Calculated properties

Within TM, a (0001) film of Ti2VMo2 (about 14 Å thick (on the ordered crystal's own axes)) is found to have a work function φ of 3.62 eV.
Within HSE06, a (010) film of Au3In2Sn (about 8 Å thick (on the ordered crystal's own axes), with Bi for the outermost In) is found to have a work function φ of 4.15 eV.
a monoclinic Ag2Cu7(100) slab in No. 12 (10.4 Å film) was studied in HSE06, where its work function φ equals 4.30 eV.
The (101) surface of Ta5Mo4Pt in P4/mmm (6.3 Å film) was studied in HSE06, where its work function φ equals 3.62 eV.
Within HSE12s, a slab cut parallel to the (100) plane of Mn5Ge (about 7 Å thick, with Cu for the outermost Mn) (remark: doubtful) is found to have a work function φ of 4.45 eV.
Within r2SCAN+SOC, a tetragonal Ti3FeIr2(110) slab in No. 123 (4.1 Å film) is found to have a work function φ of 4.22 eV.
The (010) surface of Y3GaSi3 in Imm2 (10.4 Å film) was studied in r2SCAN+SOC, where its work function φ equals 3.86 eV.
Within PBEsol, a tetragonal KLaNb2O6(100) slab in No. 121 (8.5 Å film) is found to have a work function φ of 2.95 eV.
a hexagonal LaAg3Zn2(10-10) slab in No. 194 (11.8 Å film) was studied in r2SCAN+SOC, where its work function φ equals 3.90 eV.
Within r²SCAN, an orthorhombic Ta4Pd(010) slab in No. 69 (6.7 Å film) is found to have a work function φ of 4.73 eV.
The (11-20) surface of BaMgAuAg in R3m (4.7 Å film) was studied in LDA (remark: doubtful), where its work function φ equals 2.92 eV.
a cubic Ru(110) slab in No. 225 (16.0 Å film) was studied in r2SCAN+SOC, where its work function φ equals 4.37 eV. When Ru (P63/mmc) is measured, the work function is 4.73 eV (contact potential difference).
Within LDA, a cubic Ni6In2C(111) slab in No. 225 (17.3 Å film) is found to have a work function φ of 5.06 eV.
a triclinic RuP3(001) slab in No. 2 (18.1 Å film) was studied in PBEsol, where its work function φ equals 5.13 eV.
Within HISS, an orthorhombic Y2GaTe(001) slab in No. 63 (8.2 Å film) is found to have a work function φ of 3.24 eV.
a monoclinic Mn2Fe3Co2(110) slab in No. 12 (7.6 Å film) was studied in r²SCAN, where its work function φ equals 4.15 eV.
a tetragonal YCuP(110) slab in No. 109 (6.9 Å film) was studied in r²SCAN, where its work function φ equals 3.36 eV.
an orthorhombic HfTiNiSi3(010) slab in No. 38 (7.4 Å film) was studied in optB86b-vdW, where its work function φ equals 4.52 eV.
Within HISS, a monoclinic Mo5Ag(100) slab in No. 10 (5.3 Å film) is found to have a work function φ of 4.17 eV.
Within HSEsol, a tetragonal Ti2PdCu2(110) slab in No. 129 (4.5 Å film) is found to have a work function φ of 4.29 eV.
The (100) surface of BaIn2Ir4Sn4 in I-42m (10.6 Å film) was studied in BLYP, where its work function φ equals 3.86 eV.
Within HSE06, a tetragonal Ti4In2C(001) slab in No. 141 (19.1 Å film) is found to have a work function φ of 4.00 eV.
Within PBEsol, a tetragonal Ti4VGe3(100) slab in No. 140 (9.9 Å film) is found to have a work function φ of 4.04 eV.
The (110) surface of Fe2Al in I41/amd (6.3 Å film) was studied in PBEsol, where its work function φ equals 4.25 eV.